r²SCAN on r²SCAN+rVV10 geometries gives a surface O atom (bonded to 2 Al, and to Si of the adsorbate; 0.1 Å above the adsorbate-free surface's top heavy atom; one of 3 alike) beside reacted SiBr4 (split into Br3Si (on Al and O) and Br (on Al)) on bare alpha-Al2O3 (0001) (adsorbed at an areal density of 0.73/nm²) (remark: other products may be lower) a Bader charge of O (ground state) of -1.66 e and a Bader charge of O (with the core hole, counting its charge) of -0.97 e.
DFT (r2SCAN) predicts that a vacancy–H defect pair (V_{O}–H_{i}) in alpha-quartz SiO2 [P3221] (charge -1, atom: O with 2 Si at 1.59 to 1.77 Å, 2.4 Å from the defect) has a Bader charge of O (ground state) of -1.61 e and a change in the Bader charge of O (from the perfect crystal) of 0.01 e.
DFT (r2SCAN) gives Al on Hf's site next to a vacancy of O in monoclinic HfO2 [P21/c] (charge -1, on the O site with 4 Hf at 2.14 to 2.25 Å) (remark: the vacancy's electrons may be shared out unevenly) a Bader charge of O (mean over 2 atoms 2.0 Å from the defect's centre) of -1.46 e, a Bader charge of O (mean over 2 atoms 2.2 Å from the defect's centre) of -1.40 e, a Bader charge of Hf (one atom 2.6 Å from the defect's centre) of 2.08 e, a Bader charge of Hf (one atom 2.7 Å from the defect's centre) of 2.38 e, a Bader charge of Hf (one atom 3.0 Å from the defect's centre) of 2.30 e and a Bader charge of O (one atom 3.0 Å from the defect's centre, the lower in value of 2 sorts there) of -1.42 e.
r²SCAN on r²SCAN+rVV10 geometries gives an O atom (in CO; bonded to C; accepting an H bond from N) of reacted CO (turned into CH2NO (with NH2 from the slab, on Si)) on Si(100)(2×1) with 0.5 ML NH2 and 0.5 ML H paired on each dimer, with NH2 confined to one side of the row (adsorbed at an areal density of 0.85/nm²) (remark: other products may be lower) a Bader charge of O (ground state) of -1.21 e.